Q: What does GGA-PBEsol give for polar orthorhombic (Pca21) HfO2 with La on 6.25% of the cation sites, Gd on 6.25% of the cation sites and compensating vacancies on 3.12% of the O sites (stress-free, one quasi-random Hf28La2Gd2O62 cell, single domain, axis 1 the long one and 3 along the polarization as counted from fluorite) (remark: not checked against measurements)?
A: The stiffness tensor element c11 is 340 GPa, the stiffness tensor element c22 is 369 GPa, the stiffness tensor element c33 is 373 GPa, the stiffness tensor element c23 is 134 GPa, the stiffness tensor element c13 is 118 GPa and the stiffness tensor element c12 is 144 GPa.

Q: What does r2SCAN+rVV10 give for the polar Pca2₁ phase of ZrO2 with 3.12 cat.% Ca and compensating vacancies on 1.56% of O sites ((111) film with ε_xx = ε_yy = 0% in the film plane, one quasirandom Zr31CaO63 supercell, monodomain, index 1 for the long axis, index 3 for the polarization direction relative to fluorite) (remark: not checked against measurements)?
A: The stiffness tensor element c11 is 361 GPa, the stiffness tensor element c22 is 374 GPa, the stiffness tensor element c33 is 369 GPa, the stiffness tensor element c23 is 124 GPa, the stiffness tensor element c13 is 113 GPa and the stiffness tensor element c12 is 144 GPa.

Task: estimate the GGA-PBEsol result for Pca2₁ HfO2 with 25% Ce on the cation sites (at zero stress, single quasirandom Hf24Ce8O64 supercell without domain walls, tensor axes: 1 long axis, 3 along P (P = 0 in fluorite)) (remark: not checked against measurements).
Answer: stiffness tensor element c11 330 GPa, stiffness tensor element c22 379 GPa, stiffness tensor element c33 376 GPa, stiffness tensor element c23 146 GPa, stiffness tensor element c13 126 GPa and stiffness tensor element c12 145 GPa

Q: What does r2SCAN+rVV10 give for w-ZnO with 50% Mg on the cation sublattice, ordered as complete columns parallel to c (σ = 0, Zn24Mg24O48 supercell, monodomain) (remark: not checked against measurements)?
A: The stiffness tensor element c11 is 207 GPa, the stiffness tensor element c12 is 119 GPa, the stiffness tensor element c13 is 106 GPa, the stiffness tensor element c33 is 184 GPa and the stiffness tensor element c44 is 46 GPa.

Q: What does LDA give for polar orthorhombic (Pca21) Hf0.5Zr0.5O2 with Gd on 12.5% of the cation sites and compensating vacancies on 3.12% of the O sites ((001) film at -2% biaxial strain, one quasi-random Hf14Zr14Gd4O62 cell, single domain, axis 1 the long one and 3 along the polarization as counted from fluorite) (remark: not checked against measurements)?
A: The stiffness tensor element c11 is 386 GPa, the stiffness tensor element c22 is 397 GPa, the stiffness tensor element c33 is 424 GPa, the stiffness tensor element c23 is 162 GPa, the stiffness tensor element c13 is 152 GPa and the stiffness tensor element c12 is 206 GPa.

Task: estimate the GGA-PBEsol result for polar orthorhombic (Pca21) Hf0.5Zr0.5O2 with W on 6.25% of the cation sites and compensating vacancies on 3.12% of the cation sites (stress-free, one quasi-random Zr15Hf14W2O64 cell, single domain, axis 1 the long one and 3 along the polarization as counted from fluorite) (remark: not checked against measurements).
Answer: stiffness tensor element c11 323 GPa, stiffness tensor element c22 345 GPa, stiffness tensor element c33 332 GPa, stiffness tensor element c23 114 GPa, stiffness tensor element c13 94 GPa and stiffness tensor element c12 128 GPa

Task: estimate the GGA-PBEsol result for polar orthorhombic Hf0.5Zr0.5O2 (space group Pca2_1) with 6.25% of the cations replaced by Al and 6.25% by Ta (at zero stress, single quasirandom Hf14Zr14Al2Ta2O64 supercell without domain walls, tensor axes: 1 long axis, 3 along P (P = 0 in fluorite)) (remark: not checked against measurements).
Answer: stiffness tensor element c11 330 GPa, stiffness tensor element c22 377 GPa, stiffness tensor element c33 376 GPa, stiffness tensor element c23 127 GPa, stiffness tensor element c13 98 GPa and stiffness tensor element c12 127 GPa

Task: estimate the r²SCAN result for orthorhombic Pca2_1 HfO2 doped with Si on 3.12% of the cation sites, with uncompensated vacancies on 3.12% of the O sites (at zero stress, single quasirandom Hf31SiO62 supercell without domain walls, tensor axes: 1 long axis, 3 along P (P = 0 in fluorite)) (remark: not checked against measurements).
Answer: stiffness tensor element c11 361 GPa, stiffness tensor element c22 392 GPa, stiffness tensor element c33 381 GPa, stiffness tensor element c23 130 GPa, stiffness tensor element c13 105 GPa and stiffness tensor element c12 138 GPa

Task: estimate the r²SCAN result for wurtzite GaN doped with 8.33% Lu on the cation sites ((0001) thin film under 0% biaxial strain, one quasirandom Ga44Lu4N48 supercell, monodomain state) (remark: not checked against measurements).
Answer: stiffness tensor element c11 327 GPa, stiffness tensor element c12 132 GPa, stiffness tensor element c13 106 GPa, stiffness tensor element c33 339 GPa and stiffness tensor element c44 89 GPa

Q: What does HSE give for GaN (wurtzite), Sr content 4.17% and Sn content 4.17% of cation sites (fully relaxed, single Ga44Sr2Sn2N48 SQS, single domain) (remark: not checked against measurements)?
A: The stiffness tensor element c11 is 332 GPa, the stiffness tensor element c12 is 127 GPa, the stiffness tensor element c13 is 99 GPa, the stiffness tensor element c33 is 354 GPa and the stiffness tensor element c44 is 90 GPa.

Task: estimate the r²SCAN result for GaN:P (wurtzite, 4.17% of anion sites substituted) (σ = 0, Ga48P2N46 supercell, monodomain) (remark: not checked against measurements).
Answer: stiffness tensor element c11 346 GPa, stiffness tensor element c12 126 GPa, stiffness tensor element c13 90 GPa, stiffness tensor element c33 384 GPa and stiffness tensor element c44 94 GPa

Task: estimate the LDA result for polar orthorhombic (Pca21) ZrO2 with Mg on 3.12% of the cation sites and compensating vacancies on 1.56% of the O sites ((001) film at +2% biaxial strain, one quasi-random Zr31MgO63 cell, single domain, axis 1 the long one and 3 along the polarization as counted from fluorite) (remark: not checked against measurements).
Answer: stiffness tensor element c11 296 GPa, stiffness tensor element c22 358 GPa, stiffness tensor element c33 338 GPa, stiffness tensor element c23 112 GPa, stiffness tensor element c13 93 GPa and stiffness tensor element c12 99 GPa